First-principles data

Q: What does HISS give for the (110) face of Ru3Ti5 (P4/mmm, tetragonal) (8.6 Å thick layer)?
A: The theoretical Eg is 0.00 eV.

Task: estimate the GGA-PBEsol result for the (101) face of BiN2U2 (I4/mmm, tetragonal) (3.7 Å thick layer).
Answer: theoretical Eg 0.00 eV

Task: estimate the HSE result for Br4F2Rb2V (I4/mmm, tetragonal).
Answer: theoretical Eg 2.57 eV

Q: What does optB88-vdW give for the (110) face of AlCoFe2 (F-43m, cubic) (4.0 Å thick layer)?
A: The theoretical Eg is 0.00 eV.

Q: What does HISS give for the (010) face of BaCrCuTe3 (P21/m, monoclinic) (6.3 Å thick layer) (remark: doubtful: the k-points may have missed a band edge, or a crossing of bands)?
A: The theoretical Eg is 0.37 eV.

Q: What does SOGGA give for Fe2Hf11Ni2Zr (Amm2, orthorhombic)?
A: The theoretical Eg is 0.00 eV.

Task: estimate the HSE06+D3(BJ) result for TiSnTaS6 (Cm).
Answer: theoretical Eg 0.00 eV

Task: estimate the HSE result for the (001) face of GeSi2Sn2 (C2/m, monoclinic) (11.5-Å-thick slab passivated with hydrogen).
Answer: theoretical Eg 0.94 eV

Q: What does mBEEF give for the (100) face of CuMg4Zn (I422, tetragonal) (16.4 Å thick layer)?
A: The theoretical Eg is 0.00 eV.

Task: estimate the r²SCAN result for a (10-10) film of CoPt (about 9 Å thick, with Pd for the outermost Pt).
Answer: theoretical Eg 0.00 eV

Task: estimate the DFT-LDA result for the (110) surface of Mn2IrAl (F-43m) (4.1 Å film).
Answer: theoretical Eg 0.00 eV

Task: estimate the HSE result for AsBi2In6Ti15 (Fmmm, orthorhombic).
Answer: theoretical Eg 0.00 eV

Task: estimate the HISS result for SrCu3 (P63/mmc).
Answer: theoretical Eg 0.00 eV

Task: estimate the GGA-PBEsol result for CoNi3 (P-6m2, hexagonal).
Answer: theoretical Eg 0.00 eV

Q: What does HSE give for the (100) face of Pd4Sn (Fdd2, orthorhombic) (9.6 Å thick layer)?
A: The theoretical Eg is 0.00 eV.

Task: estimate the HSE result for the (11-20) surface of RbLiHgF6 (P312) (8.1 Å film).
Answer: theoretical Eg 0.59 eV